Computed values

Ni2TaAl (space group Fm-3m) (r2SCAN structure) was studied in LAK + Boltzmann transport with a constant mean free path (remark: not checked against measurements; the lattice has imaginary phonons at 295 K in one or more functionals), where its Δρ⊥/ρ0 (orbital, averaged over three axes, Bλ = 100 T·nm) equals 0.58 %, its Δρ⊥/ρ0 (orbital, averaged over three axes, Bλ = 1000 T·nm) equals 34 %, its longitudinal orbital MR ratio [ρ(B) − ρ(0)]/ρ(0) at Bℓ = 100 T nm, three-axis mean equals 0.22 % and its longitudinal orbital MR ratio [ρ(B) − ρ(0)]/ρ(0) at Bℓ = 1000 T nm, three-axis mean equals 4.0 %.